Within DFT-r2SCAN, Au2Ir2Ti3 (space group I4/mmm) is found to have a shear modulus G of 68 GPa and an elastic modulus of 181 GPa. Within DFT-r2SCAN, Cs2PbW3O12 (space group P213) is found to have a shear modulus G of 56 GPa and an elastic modulus of 141 GPa. Within r2SCAN+U+rVV10, CuGeSiO5 (space group P21/c) is found to have a shear modulus G of 44 GPa and an elastic modulus of 113 GPa. Within DFT-r2SCAN, AlNiCo3Si3 (space group Pm) is found to have a shear modulus G of 105 GPa and an elastic modulus of 264 GPa. Zn2Ti3O8 (space group P4332) was studied in r2SCAN+U, where its shear modulus G equals 56 GPa and its elastic modulus equals 148 GPa. Within r2SCAN+U, AuPt7Cu6Ca2O24 (space group P-1) is found to have a shear modulus G of 78 GPa and an elastic modulus of 208 GPa. Hf4BaN6 (space group Cmmm) was studied in DFT-r2SCAN, where its shear modulus G equals 60 GPa and its elastic modulus equals 160 GPa. Within DFT-r2SCAN, Li2PdAu (space group Fm-3m) is found to have a shear modulus G of 21 GPa and an elastic modulus of 57 GPa. Within DFT-r2SCAN, Cd2Na3SbO6 (space group C2/c) is found to have a shear modulus G of 49 GPa and an elastic modulus of 126 GPa. Within DFT-r2SCAN, ordered Ba0.5Sr0.5Mg2N2 (space group P-3m1) is found to have a shear modulus G of 69 GPa and an elastic modulus of 168 GPa. Within DFT-PBEsol, IrCaSi (space group Pnma) is found to have a shear modulus G of 59 GPa and an elastic modulus of 153 GPa. Within DFT-r2SCAN, PbNbTa (space group P4/nmm) is found to have a shear modulus G of 26.6 GPa and an elastic modulus of 71.1 GPa. eta-carbide Cr3Nb3C was studied in DFT-r2SCAN, where its shear modulus G equals 133 GPa and its elastic modulus equals 340 GPa. Within r2SCAN+U, CrFe2La3O9 (space group I212121) is found to have a shear modulus G of 78 GPa and an elastic modulus of 205 GPa. HfCu2Rb2Te4 (space group P42/mcm) was studied in DFT-r2SCAN, where its shear modulus G equals 14 GPa and its elastic modulus equals 36 GPa. Within DFT-r2SCAN, ordered Hf0.25Ti0.75Ge0.25Si1.75 (space group P-1) is found to have a shear modulus G of 115 GPa and an elastic modulus of 272 GPa. Within r2SCAN+rVV10, CdS (space group Imm2) is found to have a shear modulus G of 9 GPa and an elastic modulus of 24 GPa. In experiments on CdS (P63mc), the shear modulus is 15 GPa. In experiments on CdS (hexagonal, P63mc), the Young's modulus is 42 GPa (293 K, polycrystal average from single-crystal data). Within DFT-r2SCAN, TaNb3N4 (space group P-6m2) is found to have a shear modulus G of 235 GPa and an elastic modulus of 572 GPa. Li3MgScZrN4 (space group Cm) was studied in DFT-r2SCAN, where its shear modulus G equals 113 GPa and its elastic modulus equals 267 GPa. TlInS2-III (space group P63/mmc) was studied in r2SCAN+rVV10, where its shear modulus G equals 27 GPa and its elastic modulus equals 70 GPa. Within DFT-r2SCAN, In7Bi4TlS18 (space group Pm) is found to have a shear modulus G of 17 GPa and an elastic modulus of 41 GPa. Within DFT-r2SCAN, ordered Hf0.5Ti0.5WC2 (space group P-3m1) is found to have a shear modulus G of 225 GPa and an elastic modulus of 549 GPa. Within DFT-r2SCAN, Pd2AuGa (space group P4/mbm) is found to have a shear modulus G of 57 GPa and an elastic modulus of 153 GPa. Within DFT-r2SCAN, Ga2Fe (space group P4/mmm) is found to have a shear modulus G of 67 GPa and an elastic modulus of 163 GPa.